the aqueous equilibrium [Ni(NH3)5(H2O)]²⁺ + NH3 ⇌ [Ni(NH3)6]²⁺ + H2O
functional: r²SCAN-D4/SMD//B3LYP-D4 with no outer waters
remark: the same calculation in ωB97M-V/SMD missed its lab check; the method's mean absolute error on like measurements is 8.8 log units
log10 of the binding constant at 25 °C: 2.0

complex formation step NH3 + [Au(NH3)3(H2O)]³⁺ ⇌ [Au(NH3)4]³⁺ + H2O in aqueous medium
functional: r²SCAN-D4/SMD//B3LYP-D4 with no outer waters
remark: the same calculation in ωB97M-V/SMD missed its lab check; the method's mean absolute error on like measurements is 8.8 log units
log10 of the binding constant at 25 °C: 16.2

aqueous complexation reaction [Fe(H2O)6]³⁺ + Cl⁻ = [FeCl(H2O)5]²⁺ + H2O
functional: PBE0-D3(BJ)/SMD//B3LYP-D4 with 12 explicit outer waters
remark: the same calculation in ωB97M-V/SMD missed its lab check; the method's mean absolute error on like measurements is 2.2 log units
log10 of the binding constant at 25 °C: 1.1

aqueous equilibrium [Ce(H2O)9]⁴⁺ + C2H4NO2⁻ ⇌ [Ce(C2H5NO2)(OH)(H2O)5]³⁺ + 3 H2O, ligand, in any protonation state: glycinate
functional: PBE0-D3(BJ)/SMD//B3LYP-D4 with no outer waters
remark: the same calculation in ωB97M-V/SMD missed its lab check; the method's mean absolute error on like measurements is 8.8 log units
log10 of the binding constant at 25 °C: 29.4

the aqueous equilibrium [Zn(H2O)6]²⁺ + C3H6NO2⁻ ⇌ [Zn(C3H6NO2)(H2O)4]⁺ + 2 H2O, ligand, in any protonation state: β-alaninate
functional: ωB97M-V/SMD//B3LYP-D4 with 12 explicit outer waters plus a DLPNO-CCSD(T) correction found without them
remark: the same calculation in ωB97M-V/SMD missed its lab check; the method's mean absolute error on like measurements is 2.3 log units
log10 of the binding constant at 25 °C: 6.9

binding of the H3SiO4⁻ anion to [Ba(H2O)9]²⁺ yielding [Ba(H3SiO4)(H2O)7]⁺ + 2 H2O in water, ligand, in any protonation state: silicate
functional: r²SCAN-D4/SMD//B3LYP-D4 with no outer waters
remark: the same calculation in ωB97M-V/SMD missed its lab check; the method's mean absolute error on like measurements is 8.8 log units
log10 of the binding constant at 25 °C: 5.1

solution-phase equilibrium H2PO2⁻ + [Co(H2O)6]²⁺ ⇌ [Co(H2PO2)(H2O)5]⁺ + H2O (solvent: water), ligand, in any protonation state: hypophosphite
functional: ωB97M-V/SMD//B3LYP-D4 with no outer waters
remark: this method missed its lab check; the method's mean absolute error on like measurements is 8.1 log units
log10 of the binding constant at 25 °C: 6.3
standard Gibbs energy of reaction at 25 °C: -36.1 kJ/mol

the aqueous equilibrium [Ru(H2O)6]²⁺ + NH2OH ⇌ [Ru(NH2OH)(H2O)5]²⁺ + H2O, ligand, in any protonation state: hydroxylamine
functional: ωB97M-V/C-PCM//B3LYP-D4 with no outer waters
remark: the same calculation in ωB97M-V/SMD missed its lab check
log10 of the binding constant at 25 °C: 8.8

reaction [Zn(H2O)6]²⁺ + S2O3²⁻ ⇌ [Zn(S2O3)(H2O)5] + H2O in aqueous solution, ligand, in any protonation state: thiosulfate
functional: PBE0-D3(BJ)/SMD//B3LYP-D4 with no outer waters
remark: the same calculation in ωB97M-V/SMD missed its lab check; the method's mean absolute error on like measurements is 8.8 log units
log10 of the binding constant at 25 °C: 12.4

Cu(H2O)4+ + NO2- = Cu(NO2)(H2O)3 + H2O (aqueous), ligand, in any protonation state: nitrite
functional: PBE0-D3(BJ)/SMD//B3LYP-D4 with no outer waters
remark: the same calculation in ωB97M-V/SMD missed its lab check; the method's mean absolute error on like measurements is 8.8 log units
log10 of the binding constant at 25 °C: 5.8

the aqueous equilibrium [Y(H2O)8]³⁺ + C5H7O2⁻ ⇌ [Y(C5H7O2)(H2O)6]²⁺ + 2 H2O, ligand, in any protonation state: acetylacetonate
functional: ωB97M-V/SMD//B3LYP-D4 with 12 explicit outer waters
remark: this method missed its lab check; the method's mean absolute error on like measurements is 1.8 log units
log10 of the binding constant at 25 °C: 8.0
standard Gibbs energy of reaction at 25 °C: -45.5 kJ/mol

[Ga(H2O)6]³⁺ + C2H2N3⁻ ⇌ [Ga(C2H3N3)(OH)(H2O)4]²⁺ + H2O in water, ligand, in any protonation state: 1,2,4-triazole
functional: ωB97M-V/SMD//B3LYP-D4 with no outer waters
remark: this method missed its lab check; the method's mean absolute error on like measurements is 8.1 log units
log10 of the binding constant at 25 °C: 19.6
standard Gibbs energy of reaction at 25 °C: -111.9 kJ/mol

[Ni(C2H3N3)(H2O)5]²⁺(aq) + C2H3N3(aq) ⇌ [Ni(C2H3N3)2(H2O)4]²⁺(aq) + H2O, ligand, in any protonation state: 1,2,4-triazole
functional: ωB97M-V/SMD//B3LYP-D4 with no outer waters
remark: this method missed its lab check; the method's mean absolute error on like measurements is 8.1 log units
log10 of the binding constant at 25 °C: 2.1
standard Gibbs energy of reaction at 25 °C: -12.0 kJ/mol

[Al(H2O)6]³⁺ + C2H3O2⁻ ⇌ [Al(C2H3O2)(H2O)5]²⁺ + H2O in water, ligand, in any protonation state: acetate
functional: PBE0-D3(BJ)/SMD//B3LYP-D4 with no outer waters
remark: the same calculation in ωB97M-V/SMD missed its lab check; the method's mean absolute error on like measurements is 8.8 log units
log10 of the binding constant at 25 °C: 14.3

[Ni(H2O)6]²⁺(aq) + CH4N2O(aq) ⇌ [Ni(CH4N2O)(H2O)5]²⁺(aq) + H2O, ligand, in any protonation state: urea
functional: r²SCAN-D4/SMD//B3LYP-D4 with no outer waters
remark: the same calculation in ωB97M-V/SMD missed its lab check; the method's mean absolute error on like measurements is 8.8 log units
log10 of the binding constant at 25 °C: 1.5

the aqueous equilibrium [Co(H2O)6]²⁺ + N2H4 ⇌ [Co(N2H4)(H2O)5]²⁺ + H2O, ligand, in any protonation state: hydrazine
functional: PBE0-D3(BJ)/SMD//B3LYP-D4 with 12 explicit outer waters
remark: the same calculation in ωB97M-V/SMD missed its lab check; the method's mean absolute error on like measurements is 2.2 log units
log10 of the binding constant at 25 °C: 3.4

the aqueous equilibrium [Bi(H2O)8]³⁺ + C4H4O6²⁻ ⇌ [Bi(C4H4O6)(H2O)5]⁺ + 3 H2O, ligand, in any protonation state: L-tartrate
functional: r²SCAN-D4/SMD//B3LYP-D4 with no outer waters
remark: the same calculation in ωB97M-V/SMD missed its lab check; the method's mean absolute error on like measurements is 8.8 log units
log10 of the binding constant at 25 °C: 16.3

ZnF2(H2O)4(aq) + F⁻ = ZnF3(H2O)2⁻ + 2 H2O
functional: PBE0-D3(BJ)/SMD//B3LYP-D4 with 12 explicit outer waters
remark: the same calculation in ωB97M-V/SMD missed its lab check; the method's mean absolute error on like measurements is 2.2 log units
log10 of the binding constant at 25 °C: 0.0

reaction [Zn(H2O)6]²⁺ + CO3²⁻ ⇌ [Zn(HCO3)(OH)(H2O)4] + H2O in aqueous solution, ligand, in any protonation state: carbonate
functional: ωB97M-V/SMD//B3LYP-D4 with 12 explicit outer waters
remark: this method missed its lab check; the method's mean absolute error on like measurements is 1.8 log units
log10 of the binding constant at 25 °C: 5.2
standard Gibbs energy of reaction at 25 °C: -29.8 kJ/mol

reaction [Zn(H2O)6]²⁺ + C2H6O7P2²⁻ ⇌ [Zn(C2H6O7P2)(H2O)4] + 2 H2O in aqueous solution, ligand, in any protonation state: 1-hydroxyethane-1,1-diphosphonate
functional: ωB97M-V/SMD//B3LYP-D4 with 12 explicit outer waters
remark: this method missed its lab check; the method's mean absolute error on like measurements is 1.8 log units
log10 of the binding constant at 25 °C: 3.5
standard Gibbs energy of reaction at 25 °C: -19.7 kJ/mol

ligand substitution in water ([Al(C2O4)(H2O)4]⁺ + C2O4²⁻ ⇄ [Al(C2O4)2(H2O)2]⁻ + 2 H2O), ligand, in any protonation state: oxalate
functional: r²SCAN-D4/SMD//B3LYP-D4 with no outer waters
remark: the same calculation in ωB97M-V/SMD missed its lab check; the method's mean absolute error on like measurements is 8.8 log units
log10 of the binding constant at 25 °C: 19.9

aqueous ligand substitution ([Cu(HO2)2(H2O)3] + HO2⁻ = [Cu(HO2)3(H2O)2]⁻ + H2O), ligand, in any protonation state: peroxide
functional: PBE0-D3(BJ)/SMD//B3LYP-D4 with 12 explicit outer waters
remark: the same calculation in ωB97M-V/SMD missed its lab check; the method's mean absolute error on like measurements is 2.2 log units
log10 of the binding constant at 25 °C: 1.2

aqueous complexation of [Ga(H2O)6]³⁺ with the dianion C2O4²⁻ yielding [Ga(C2O4)(H2O)4]⁺ plus 2 H2O, ligand, in any protonation state: oxalate
functional: ωB97M-V/C-PCM//B3LYP-D4 with no outer waters
remark: the same calculation in ωB97M-V/SMD missed its lab check
log10 of the binding constant at 25 °C: 37.0

the aqueous equilibrium [Fe(H2O)6]³⁺ + CH3S⁻ ⇌ [Fe(CH3S)(H2O)5]²⁺ + H2O, ligand, in any protonation state: methanethiolate
functional: LC-ωPBE-D3(BJ)/SMD//B3LYP-D4 with no outer waters
remark: the same calculation in ωB97M-V/SMD missed its lab check; the method's mean absolute error on like measurements is 8.8 log units; a ligand is largely a radical, so the oxidation state is only formal
log10 of the binding constant at 25 °C: 33.4